crystal  space group  system  functional  remark  result  experimental value
NiAs-type TiAs  P63/mmc  +4.5% shear strain between [11-20] and [1-100]  WC  -  DOS near EF (about ±0.2 eV) 0.805 states/eV per atom; ⟨vF⟩ 2.912 10⁵ m/s  -
rock-salt InSe  Fm3̄m, #225  +1% [001] uniaxial strain  r2SCAN-L  -  DOS near EF (about ±0.2 eV) 0.510 states/eV per atom; ⟨vF⟩ 7.924 10⁵ m/s; E_strain 0.156 meV/atom; axial stress under uniaxial loading (tensile positive) 0.220 GPa  -
FeAu₅  Cmmm, #65  -  r2SCAN  -  DOS near EF (about ±0.2 eV) 0.430 states/eV per atom; spin polarization near the Fermi level -41.73 %; max. atomic spin moment ms 3.426 μ_B  -
Ti3VC2Ge2  P3m1  -  PBEsol  -  DOS near EF (about ±0.2 eV) 0.561 states/eV per atom; Hill-averaged shear modulus GH 111.5 GPa; E_Hill 276.7 GPa; elastic constant C11 297.2 GPa; elastic constant C12 110.1 GPa; elastic constant C13 117.1 GPa  -
AuZn  P6̄m2, #187  -  HSE12s  -  DOS near EF (about ±0.2 eV) 0.336 states/eV per atom  -
TiCu₃In₄  P4/mmm, #123  -  PBEsol  -  DOS near EF (about ±0.2 eV) 0.519 states/eV per atom; Hill-averaged shear modulus GH 31.64 GPa; E_Hill 85.91 GPa; elastic constant C11 158.4 GPa; elastic constant C12 59.16 GPa; elastic constant C13 87.48 GPa  -
Cs2ZnF5  P4/mmm  +2% biaxial strain in the (001) plane  MS-PBEl  doubtful: the average over energy may be far from the value at the Fermi level itself, and can even change the other way  DOS near EF (about ±0.2 eV) 0.895 states/eV per atom  -
Zr3RhAl3Ge2  P-62m  -  r2SCAN  -  DOS near EF (about ±0.2 eV) 0.660 states/eV per atom  -
Ir₂Cu₃Al₃  P6̄2m, #189  -  r2SCAN  -  DOS near EF (about ±0.2 eV) 0.260 states/eV per atom  -
Hf₅Cr  Cmmm, #65  -  PBEsol  -  DOS near EF (about ±0.2 eV) 1.167 states/eV per atom; Hill-averaged shear modulus GH 52.56 GPa; E_Hill 137.8 GPa; ν (Hill average) 0.310; longitudinal wave speed cL in a polycrystal 3.798 km s⁻¹; S-wave velocity of the polycrystalline material 1.992 km s⁻¹  -
TaV₂SiC₄  P3m1, #156  -  PBEsol  -  DOS near EF (about ±0.2 eV) 0.610 states/eV per atom  -
TiVW  I4mm  -  r2SCAN  -  DOS near EF (about ±0.2 eV) 1.399 states/eV per atom; ⟨vF⟩ 3.181 10⁵ m/s  -
A15 Fe  -  +1.2% (001) biaxial strain  optB86b-vdW  -  DOS near EF (about ±0.2 eV) 1.172 states/eV per atom; spin polarization near the Fermi level -17.01 %; max. atomic spin moment ms 2.364 μ_B  unstrained Fe (γ (fcc), Fm-3m): ordered moment = 0.7 μB (for Fe, approximate, metastable γ-Fe at low temperature)
TiTaCu  P4/nmm, #129  -  WC  -  DOS near EF (about ±0.2 eV) 0.948 states/eV per atom  -
VS  Pnma, #62  +0.5% (001) biaxial strain  r2SCAN  -  DOS near EF (about ±0.2 eV) 0.888 states/eV per atom; E_strain 0.625 meV/atom; average in-plane stress (σxx + σyy)/2 (tensile > 0) 1.241 GPa  -
WAu₅  Cmmm, #65  -  optB86b-vdW  -  DOS near EF (about ±0.2 eV) 0.824 states/eV per atom  -